First-principles data

## monoclinic Be3K4O5 [#15]
r2SCAN results
average volume per atom: 14.6 A^3/atom

## TaPt12Sn3 [R-3m]
r2SCAN results
average volume per atom: 16.2 A^3/atom

## Cs2GaNbSe5 [C2]
r2SCAN+rVV10 results
average volume per atom: 31.7 A^3/atom

## Rh2As [Fm-3m]
B3LYP results
average volume per atom: 15.9 A^3/atom

## monoclinic Bi10Pb13Te15 [#8]
r2SCAN+rVV10 results
average volume per atom: 34.4 A^3/atom

## orthorhombic CaSi2Y [#38]
r2SCAN results
average volume per atom: 22.5 A^3/atom

## orthorhombic Ge2YZr [#63]
r2SCAN+rVV10 results
average volume per atom: 20.6 A^3/atom

## tetragonal Cu16Hg8Si7Te32Th [#111]
HSEsol results
average volume per atom: 27.8 A^3/atom

## cubic Pd6SnY [#225]
PBEsol results
average volume per atom: 16.1 A^3/atom

## Ca7Mg16GeF48 [C2]
r2SCAN0 results
average volume per atom: 12.9 A^3/atom

## KBiO3 [R-3c], no spin
r2SCAN+rVV10 results
average volume per atom: 16.9 A^3/atom

## KPtAsS2 [P21]
rev-vdW-DF2 results
average volume per atom: 24.4 A^3/atom